Calculated properties

## CoAgPtNiAl4 (Pmmm), 1 + 1 superlattice
optB88-vdW results
net magnetization: 0.0 Bohr magnetons per atom

## Zn2VS4 (I-4)
optB88-vdW results
net magnetization: 0.1 Bohr magnetons per atom

## CoRuCuAl2 (Pmn21), 2 + 2 superlattice
r²SCAN+rVV10 results
net magnetization: 0.2 Bohr magnetons per atom

## MnCrS$_{4}$ (P$\bar{3}$m1), (2+2) SL
HLE17 results
net magnetization: 0.8 Bohr magnetons per atom